Within LDA, AlTlPo₂ (I4/mcm, tetragonal) (under biaxial strain of +3% in the (001) plane) is found to have a cell volume per atom of 32.0 Å³/atom. Within GGA-PBEsol, antiperovskite InLa₃O is found to have a heat of formation of -1.50 eV/atom. Within HSE, HfFePd6 (P4/mmm) (-2.4% biaxial strain in the (001) plane) is found to have an electronic DOS in a window of about ±0.2 eV centered on the Fermi energy of 0.202 states/eV per atom, a spin polarization near the Fermi level of -1.09 % and a maximum local spin moment of 3.896 Bohr magnetons. Al₂In₃Sb₃As₂ (Cm, monoclinic) (under biaxial strain of +1% in the (001) plane) was studied in GGA-PBEsol, where its cell volume per atom equals 29.9 Å³/atom. Within r²SCAN, ZnIrFeTi (F-43m, cubic) (tetrahedral spin order) is found to have a calculated energy band gap of 0.00 eV. Within GGA-PBEsol, BiIn₂As (P-4m2, tetragonal) is found to have a cell volume per atom of 32.8 Å³/atom. Within GGA-PBEsol, Cd₂Zn₄Ru (I4/mmm, tetragonal) is found to have a stiffness matrix element C33 of 146.6 GPa, a stiffness matrix element C44 of 64.60 GPa, a polycrystalline Poisson's ratio ν (Hill average) of 0.307, a longitudinal acoustic velocity (polycrystalline average) of 4.521 km s⁻¹, a S-wave velocity of the polycrystalline material of 2.384 km s⁻¹ and a θD from the mean sound velocity of 311.5 K. AlSrB₂O₆ (R-3, rhombohedral) was studied in GGA-PBEsol, where its cell volume per atom equals 10.8 Å³/atom. V2MnSn5Si (C2) (+2.4% biaxial strain in the (001) plane) was studied in GGA-PBEsol (remark: doubtful), where its calculated energy band gap equals 0.00 eV. Within PET-OMat-S+D3(BJ) (machine-learned potential), SbAlCl₆ (C2/m, monoclinic) is found to have a min. optical phonon freq. at Γ (imag. as negative) of 18.76 cm-1. Within B1WC, SeO₂ (Pmc2₁, orthorhombic) is found to have a calculated minimum direct band gap of 5.364 eV. Within TASK, SbAlAs₂ (P3m1, trigonal) is found to have a mh* (harmonic average over directions) of 0.259 m0. Within PET-OMat-S+D3(BJ) (machine-learned potential), In₂Sc₂Y₃N₇ (I4/mmm, tetragonal) (remark: without LO-TO splitting) is found to have a highest-frequency Γ mode without LO–TO splitting of 627 cm-1. Experiment gives Ar (solid, Fm-3m) an electron mass of 0.45 m_e (from Wannier series of CH3I impurity, impurity exciton spectra). Within LDA, hcp Ar is found to have an average electron effective mass of 0.50 m0. GaB2As3 (P63mc) (-1% biaxial strain in the (0001) plane) was studied in GGA-PBEsol, where its electronic DOS in a window of about ±0.4 eV centered on the Fermi energy equals 0.124 states/eV per atom, its strain energy per atom equals 2.580 meV atom⁻¹ and its half-trace of the in-plane stress tensor (compression negative) equals -2.517 GPa. Within GGA-PBEsol, MnTi₂F₉ (P-3m1, trigonal) is found to have an a-axis lattice constant of 5.539 Å, a lattice parameter c of 6.867 Å, a calculated density of 2.927 g/cc and an avg. NN distance rNN of 1.910 Å. MoWTaN₃ (R3, rhombohedral) (ε_[0001] = +0.75%, uniaxial) was studied in GGA-PBEsol, where its electronic DOS in a window of about ±0.4 eV centered on the Fermi energy equals 0.419 states/eV per atom, its strain energy per atom equals 1.150 meV atom⁻¹ and its longitudinal stress in uniaxial tension (+) or compression (−) equals 5.276 GPa. H5AsCl2 (Imm2) was studied in rev-vdW-DF2, where its modulus of rigidity (Hill average) equals 1.83 GPa, its isotropic Young's modulus in the Voigt–Reuss–Hill (VRH) scheme equals 5.21 GPa and its polycrystalline Poisson's ratio ν (Hill average) equals 0.424. Within rigid-ion Morse (force field), Zn₂SrO₃ (Immm, orthorhombic) is found to have a min. optical phonon freq. at Γ (imag. as negative) of 99.02 cm-1. Fe₂S₃N (C2/m, monoclinic) (0% unlike-species pairs, C2/m ordering) was studied in HSE (remark: doubtful: it includes the strain energy of another functional's geometry), where its ΔE vs. Pm order equals 16.55 meV atom⁻¹. TiZn₂O₄ (P4₃22, tetragonal) (under biaxial strain of +0.75% in the (001) plane) was studied in r²SCAN, where its strain energy per atom equals 0.712 meV atom⁻¹ and its half-trace of the in-plane stress tensor (compression negative) equals 1.421 GPa. Within PET-OMat-S (machine-learned potential), In₂Mn (P4/mmm, tetragonal) is found to have a modulus of rigidity (Hill average) of 50.27 GPa, an isotropic Young's modulus in the Voigt–Reuss–Hill (VRH) scheme of 134.1 GPa, a stiffness matrix element C11 of 199.3 GPa, a stiffness matrix element C12 of 65.14 GPa, a stiffness matrix element C13 of 103.2 GPa and a stiffness matrix element C33 of 323.9 GPa. Within GGA-PBEsol, TlFeF6 (R-3) (remark: doubtful) is found to have a mh* (harmonic average over directions) of 1.849 m0. Zn₂Co₄HfGe (P4/mmm, tetragonal) (lattice parameters set to HfRu₄Zn₂Ge values) was studied in r²SCAN, where its bulk elastic modulus equals 14 GPa.